| Compound | Symmetry | Case | Theory | E − E_VBM of occupied surface states [eV] | Mean in-plane tensile surface stress [N/m] |
|---|---|---|---|---|---|
| (110)-oriented rocksalt CaS surface | Fm-3m | terminated by CaS over CaS | DFT-r2SCAN | 0.49 | 0.6 |
| CrTiMoO6 (chromium titanium molybdenum oxide) | P42nm | (110) surface, terminated by 3 O over Cr2Ti2Mo2O6 | r²SCAN+U | 0.38 | 1.1 |
| (100)-oriented CoAgPO4 surface | P-1 | terminated by O over O and AgP | r²SCAN+U | 0.11 | 1.6 |
| MgMo2O7 (magnesium molybdenum oxide) | P21/c | (100) surface, terminated by O over O and Mo | DFT-r2SCAN | 0.38 | -0.4 |
| (111)-oriented CoSr2SbO6 surface | C2/m | terminated by 2 O over O | r²SCAN+U | 0.36 | 0.1 |
| GaMoO4 (gallium molybdenum oxide) | I41md | (100) surface, terminated by O over GaMoO2 | r²SCAN+U | 0.73 | 2.6 |
| calciborite (CaB2O4) | Pccn | (010) surface, terminated by O over Ca | DFT-r2SCAN | 0.13 | 0.7 |
| MgHgO2 | R-3m | (11-26) surface, ending in O over MgHg | DFT-r2SCAN | 0.83 | -0.7 |